Calculated properties

According to r2SCAN+rVV10, the reaction H2S(g) → SH* + H* (dissociative adsorption) at neighbouring atoms of two dimers in one row (bare Ge and bare Ge) on 2×1 reconstruction of the clean Ge(001) surface (slab model with a 2.56 nm² lateral cell) has a length of the newly formed S-Ge bond in the product of 2.26 angstrom and a length of the newly formed H-Ge bond in the product of 1.53 angstrom.